Relaxed structures from a DFT study of PF3 adsorbed on Si-terminated Mo5Si3(110)

They can include metastable forms and reference structures, such as a clean host or a free molecule. Learned potentials proposed many of the starting structures, and made any amorphous part.

A slab (F3Mo30PSi24), relaxed in rev-vdW-DF2 with the first 21 atoms held:
58
Lattice="10.0396 0 0 -0.743 10.012 0 0 0 22.5" pbc="T T F"
Si 9.141 0.834 6
Si 7.344 2.503 6
Si 5.547 4.172 6
Si 3.75 5.84 6
Si 1.953 7.509 6
Si 0.156 9.178 6
Mo 6.842 0.161 7.01
Mo 1.4 1.508 7.01
Mo 3.248 3.498 7.01
Mo 7.846 4.845 7.01
Mo -0.346 6.835 7.01
Mo 4.251 8.183 7.01
Si 4.121 0.834 7.129
Si 0.527 4.172 7.129
Si 6.973 7.509 7.129
Mo 8.93 2.409 8.058
Mo 5.758 2.597 8.058
Mo 5.335 5.746 8.058
Mo 2.164 5.935 8.058
Mo 1.741 9.083 8.058
Mo 8.61 9.272 8.058
Mo 5.005 0.015 9.424
Si 0.774 0.832 9.378
Si 7.468 0.829 9.379
Mo 3.237 1.652 9.447
Mo 1.41 3.349 9.448
Si 3.858 4.156 9.4
Si 7.218 4.172 9.375
Mo -0.356 4.992 9.417
Mo 7.85 6.686 9.432
Si 0.275 7.51 9.378
Si 3.626 7.507 9.377
Mo 6.086 8.323 9.432
Mo 8.942 2.427 10.731
Mo 5.73 2.595 10.722
Mo 5.328 5.741 10.726
Mo 2.162 5.91 10.724
Mo 1.76 9.099 10.733
Mo 8.588 9.252 10.718
Mo 6.831 0.153 11.736
Mo 1.36 1.467 11.738
Mo 7.873 4.854 11.725
Mo -0.352 6.821 11.732
Mo 4.26 8.21 11.731
Si 4.139 0.83 11.823
Si 0.512 4.191 11.808
Si 6.968 7.504 11.84
Mo 3.244 3.495 11.984
Si 7.329 2.49 12.739
Si 1.942 7.494 12.741
Si 9.132 0.826 12.765
Si 5.606 4.183 12.754
Si 3.756 5.893 12.766
Si 0.142 9.159 12.757
P 2.74 3.122 14.253
F 2.422 1.674 14.827
F 1.503 3.866 14.908
F 3.796 3.503 15.374

A slab (F3Mo30PSi24), relaxed in rev-vdW-DF2 with the first 21 atoms held:
58
Lattice="10.0396 0 0 -0.743 10.012 0 0 0 22.5" pbc="T T F"
Si 9.141 0.834 6
Si 7.344 2.503 6
Si 5.547 4.172 6
Si 3.75 5.84 6
Si 1.953 7.509 6
Si 0.156 9.178 6
Mo 6.842 0.161 7.01
Mo 1.4 1.508 7.01
Mo 3.248 3.498 7.01
Mo 7.846 4.845 7.01
Mo -0.346 6.835 7.01
Mo 4.251 8.183 7.01
Si 4.121 0.834 7.129
Si 0.527 4.172 7.129
Si 6.973 7.509 7.129
Mo 8.93 2.409 8.058
Mo 5.758 2.597 8.058
Mo 5.335 5.746 8.058
Mo 2.164 5.935 8.058
Mo 1.741 9.083 8.058
Mo 8.61 9.272 8.058
Mo 5.006 0.017 9.446
Si 0.774 0.84 9.379
Si 7.469 0.837 9.378
Mo 3.238 1.653 9.423
Mo 1.414 3.357 9.432
Si 3.873 4.173 9.377
Si 7.225 4.17 9.379
Mo -0.35 4.995 9.432
Mo 7.855 6.688 9.417
Si 0.281 7.509 9.375
Si 3.642 7.525 9.401
Mo 6.089 8.332 9.447
Mo 8.95 2.429 10.719
Mo 5.739 2.582 10.732
Mo 5.337 5.772 10.725
Mo 2.171 5.939 10.726
Mo 1.77 9.086 10.722
Mo 8.597 9.254 10.73
Mo 6.88 0.2 11.738
Mo 1.411 1.515 11.736
Mo 3.239 3.471 11.731
Mo 7.85 4.859 11.733
Mo -0.374 6.827 11.726
Si 4.102 0.84 11.822
Si 0.53 4.176 11.841
Si 6.988 7.489 11.807
Mo 4.256 8.186 11.986
Si 5.557 4.186 12.741
Si 0.17 9.19 12.739
Si 9.148 0.841 12.765
Si 7.355 2.519 12.757
Si 3.743 5.787 12.766
Si 1.894 7.498 12.754
P 4.749 8.567 14.257
F 5.723 0.014 14.84
F 6.031 7.891 14.901
F 3.725 8.112 15.381

A slab (F3Mo30PSi24), relaxed in rev-vdW-DF2 with the first 21 atoms held:
58
Lattice="10.0396 0 0 -0.743 10.012 0 0 0 22.5" pbc="T T F"
Si 9.141 0.834 6
Si 7.344 2.503 6
Si 5.547 4.172 6
Si 3.75 5.84 6
Si 1.953 7.509 6
Si 0.156 9.178 6
Mo 6.842 0.161 7.01
Mo 1.4 1.508 7.01
Mo 3.248 3.498 7.01
Mo 7.846 4.845 7.01
Mo -0.346 6.835 7.01
Mo 4.251 8.183 7.01
Si 4.121 0.834 7.129
Si 0.527 4.172 7.129
Si 6.973 7.509 7.129
Mo 8.93 2.409 8.058
Mo 5.758 2.597 8.058
Mo 5.335 5.746 8.058
Mo 2.164 5.935 8.058
Mo 1.741 9.083 8.058
Mo 8.61 9.272 8.058
Mo 5.005 0.015 9.417
Si 0.773 0.833 9.378
Si 7.469 0.83 9.378
Mo 3.236 1.655 9.448
Mo 1.408 3.35 9.447
Si 3.859 4.155 9.4
Si 7.218 4.172 9.377
Mo -0.355 4.992 9.424
Mo 7.85 6.685 9.432
Si 0.274 7.509 9.379
Si 3.626 7.507 9.375
Mo 6.087 8.323 9.432
Mo 8.944 2.429 10.733
Mo 5.733 2.594 10.724
Mo 5.331 5.738 10.726
Mo 2.164 5.906 10.722
Mo 1.758 9.097 10.731
Mo 8.591 9.249 10.717
Mo 6.828 0.154 11.732
Mo 1.362 1.465 11.738
Mo 7.872 4.856 11.731
Mo -0.353 6.823 11.736
Mo 4.257 8.211 11.725
Si 4.142 0.821 11.808
Si 0.521 4.19 11.823
Si 6.968 7.505 11.84
Mo 3.245 3.494 11.984
Si 7.33 2.491 12.741
Si 1.941 7.493 12.739
Si 9.124 0.819 12.757
Si 5.599 4.182 12.766
Si 3.756 5.9 12.754
Si 0.147 9.168 12.765
P 2.908 2.965 14.253
F 1.486 2.546 14.827
F 3.737 1.784 14.908
F 3.214 4.045 15.374

A slab (F3Mo30PSi24), relaxed in rev-vdW-DF2 with the first 21 atoms held:
58
Lattice="10.0396 0 0 -0.743 10.012 0 0 0 22.5" pbc="T T F"
Si 9.141 0.834 6
Si 7.344 2.503 6
Si 5.547 4.172 6
Si 3.75 5.84 6
Si 1.953 7.509 6
Si 0.156 9.178 6
Mo 6.842 0.161 7.01
Mo 1.4 1.508 7.01
Mo 3.248 3.498 7.01
Mo 7.846 4.845 7.01
Mo -0.346 6.835 7.01
Mo 4.251 8.183 7.01
Si 4.121 0.834 7.129
Si 0.527 4.172 7.129
Si 6.973 7.509 7.129
Mo 8.93 2.409 8.058
Mo 5.758 2.597 8.058
Mo 5.335 5.746 8.058
Mo 2.164 5.935 8.058
Mo 1.741 9.083 8.058
Mo 8.61 9.272 8.058
Mo 5.007 0.02 9.432
Si 0.781 0.833 9.379
Si 7.468 0.836 9.376
Mo 3.244 1.657 9.432
Mo 1.409 3.351 9.419
Si 3.876 4.171 9.377
Si 7.236 4.188 9.403
Mo -0.355 4.994 9.446
Mo 7.859 6.69 9.446
Si 0.282 7.511 9.379
Si 3.624 7.514 9.379
Mo 6.089 8.327 9.419
Mo 8.931 2.437 10.723
Mo 5.765 2.604 10.728
Mo 5.364 5.749 10.724
Mo 2.151 5.914 10.731
Mo 1.761 9.104 10.721
Mo 8.591 9.256 10.731
Mo 6.834 0.132 11.728
Mo 1.406 1.518 11.736
Mo 3.221 3.487 11.729
Mo -0.309 6.875 11.737
Mo 4.263 8.188 11.735
Si 4.125 0.838 11.84
Si 0.54 4.15 11.813
Si 6.951 7.521 11.811
Mo 7.852 4.851 11.993
Si 9.151 0.847 12.74
Si 3.763 5.85 12.74
Si 7.341 2.446 12.76
Si 5.493 4.164 12.763
Si 1.963 7.515 12.761
Si 0.161 9.187 12.762
P 8.265 5.316 14.268
F -0.312 5.207 14.875
F 7.882 6.723 14.89
F 7.561 4.442 15.392
